| compound | symmetry | case | theory | remark | result |
|---|---|---|---|---|---|
| α-Al2O3 | #167 | C-on-O substitution adjacent to a La-on-Al substitution, charge +1, spin 1/2, about C1 symmetry | hybrid DFT (HSE06) | this charge is never the stable one | total aluminum spin population 0.11 electrons; total carbon spin population 0.60 electrons; total lanthanum spin population 0.01 electrons; total oxygen spin population 0.28 electrons |
| AlN | - | Mg-on-Al substitution adjacent to an Y-on-Al substitution, charge 0, spin 1/2, about Cs symmetry | hybrid DFT (HSE06) | - | total aluminum spin population 0.00 electrons; total magnesium spin population 0.00 electrons; total nitrogen spin population 0.95 electrons; total yttrium spin population 0.05 electrons |